Computed values

Crystal; Case; Method; Remark; Result
otherwise clean GaN(10-10) surface; "reaction NH3(g) + Cl* → NH2* + HCl(g) (exchange with a surface group; the molecule's H atom bonds to the surface group's Cl atom, and the rest of the molecule stays on the surface) at a surface Ga atom, neighbouring N capped by H, 1.32 nm² simulation cell"; r2SCAN+rVV10; -; "Bader partial charge of the reacting gallium atom at the transition state 1.63 e; Bader partial charge of the reacting chlorine atom at the transition state -0.38 e; Bader partial charge of the reacting nitrogen atom at the transition state -1.25 e; Bader partial charge of the reacting hydrogen atom at the transition state 0.35 e"
bare GaSb(110); "etch step (*Sb)2(*SbBr)GaBr → the surface without it + GaBr(g) (GaBr leaving; once the site has reacted with 1 Br2), 1.58 nm² cell"; r2SCAN+rVV10; "it's only for a move to another site; the saddle may be that of another motion"; atomic charge of the reacting Ga atom at the transition state from Bader analysis 0.51 e